Within DFT (r2SCAN), the (013) facet of strontium copper germanide (Sr3Cu4Ge4) (space group Immm) is found to have a specific surface energy of 1.0 J m⁻².

Within r2SCAN+rVV10, the trizinc diantimonide (001) surface (space group P4_2/nmc) is found to have a specific surface energy of 0.6 J m⁻².

The (210) facet of titanium rhodium silicide (TiRhSi) (space group Pnma) was studied in DFT (r2SCAN), where its specific surface energy equals 2.1 J m⁻².

the RaGe7N10 (11-1) surface (space group Pc) was studied in DFT (r2SCAN), where its specific surface energy equals 1.4 J m⁻².

The (112) facet of Y-Ir-Ga compound Y2IrGa8 (space group P4/mmm) was studied in DFT (r2SCAN), where its specific surface energy equals 1.1 J m⁻².

The (001) facet of Pd-Pt-Bi compound Pd15PtBi4 (space group P4/mmm) was studied in DFT (r2SCAN), where its specific surface energy equals 1.1 J m⁻².

The (211) surface of Mo (space group Pm-3n) was studied in r2SCAN+rVV10, where its specific surface energy equals 3.6 J m⁻². When Mo (Im-3m) is measured, the mean surface energy is 1.96 J/m² (solid at melting point).

Within DFT (r2SCAN), the (001) surface of Fe2Rh5Si (space group Pbam) is found to have a specific surface energy of 2.3 J m⁻².